Simulation summary

According to linear response in PBEsol, Na2Pb5Sn (P4/mmm) has a total EPC strength of 1.04. At the r2SCAN level, tetragonal InRbH4 (I4_1/a, No. 88) shows an average volume per atom of 19 Å³/atom. At the HSE06 level, cubic BiTlCs2F6 (Fm-3m, No. 225) shows a computed smallest valence-to-conduction band separation at the same k-point of 3.76 eV. At the phonons alone in PBEsol, at 300 K level, cubic GaRhLi2 (F-43m, No. 216) shows a 300 K mean free path of conduction electrons of 12.4 nm. According to r2SCAN+rVV10, rhombohedral potassium hexabromopalladate (R-3, No. 148) has an average electron effective mass of 0.58 m_0. At the a learned potential, Reuss's bound at 300 K, on a structure that the potential relaxed and DFT didn't level, Cu2HgIn3 (Pmma) shows a MLFF Reuss bound on the bulk modulus at T = 300 K of 64.6 GPa. According to r2SCAN, tetragonal Rh2Os2Lu5La (P4/mmm, No. 123) has an average volume per atom of 22 Å³/atom. At the r2SCAN level, rhombohedral Hg7As6O18 (R32, No. 155) shows a m*_DOS,e of 0.22 m_0, an electron effective mass in the lightest direction of 0.13 m_0, a m*_e along the heaviest axis of 0.29 m_0, an energy of the next band above the CBM at the same k-point, relative to the CBM of 1.95 eV, a hole density-of-states effective mass of 9.72 m_0 and a hole effective mass in the lightest direction of 3.13 m_0. At the a calculation of effective masses (r2SCAN on HSE06's structure, without spin-orbit coupling) level, BaSrO2 (Fd-3m) shows a r2SCAN-calculated average m_h* of 2.02 m_0, a m*_DOS,e of 0.55 m_0, an electron effective mass in the lightest direction of 0.56 m_0, a m*_e along the heaviest axis of 0.56 m_0, an energy of the next band above the CBM at the same k-point, relative to the CBM of 0.22 eV and a hole density-of-states effective mass of 9.18 m_0. At the HSE06 level, trigonal lanthanum(III) fluoride shows a computed smallest valence-to-conduction band separation at the same k-point of 9.78 eV. When it is measured, the band gap is 10.0 eV (approximate value). According to r2SCAN, orthorhombic NiTaP (Pnma, No. 62) has a magnetization M of 0.0 μ_B/atom. According to PBEsol, cubic GaLi3 (Fm-3m, No. 225) has an average volume per atom of 16 Å³/atom. According to an independent-particle absorption spectrum (r2SCAN, shifted to HSE06's gap), orthorhombic V2Pt3Se8 (Pbam, No. 55) has an independent-particle electronic dielectric constant of 16.00, an independent-particle birefringence Δn in the long-wavelength limit of 0.040, a long-wavelength refractive index (IPA) of 4.00, a spread of the absorption onset energy E_onset between polarisations of 0.20 eV and a computed offset of the absorption edge above E_g of 0.10 eV. At the r2SCAN level, cubic GaAu2Li (Fm-3m, No. 225) shows an rms Fermi velocity of 12.97 10⁵ m/s. At the r2SCAN+rVV10 level, Ca2NiIrN2 (I4/mmm) shows an average volume per atom of 15 Å³/atom. According to HSE06, AgCdVO4 (Cmcm) has a computed smallest valence-to-conduction band separation at the same k-point of 3.79 eV. According to r2SCAN, rhombohedral TaLiN2 (R-3m, No. 166) has a density of 8.61 g/cc, a signed distance to the hull of all other phases (positive above) of 47 meV/atom and a cohesive energy of 6.01 eV per atom. At the r2SCAN level, rhombohedral Cd2AgIO6 (R3, No. 146) shows an average volume per atom of 13 Å³/atom. According to r2SCAN+rVV10, hexagonal elpasolite GaNaCs2F6 has a low-frequency dielectric constant of 6. At the r2SCAN level, tetragonal Al4GaSb5O20 (I4_1md, No. 109) shows an average volume per atom of 10 Å³/atom. According to r2SCANh, LiSr2MnH6 (Fm-3m) has an average volume per atom of 10 Å³/atom. At the r2SCAN level, ZrNbCAs (P-3m1) shows a density of 7.34 g/cc, a signed distance to the hull of all other phases (positive above) of 16 meV/atom, a cohesive energy of 6.62 eV per atom and a total density of states (TDOS) at E_F of 0.18 per eV per atom. According to r2SCAN+rVV10, orthorhombic MgPbF4 (Cmc2_1, No. 36) has a heat of formation of -3.2 eV per atom. According to r2SCAN+rVV10, tetragonal Sn2CdMgP4 (I-4, No. 82) has an average volume per atom of 25 Å³/atom.